First-principles data

| Compound | Symmetry | expt. | Method | Computed band gap [eV] |
|---|---|---|---|---|
| Se4SiSr2 | P2_1/m, monoclinic | - | HSEsol | 3.04 |
| stannous telluride | Pnma, orthorhombic | SnTe (phase not stated): band gap 0.3 eV (4 K, approximate) | HSE | 0.47 |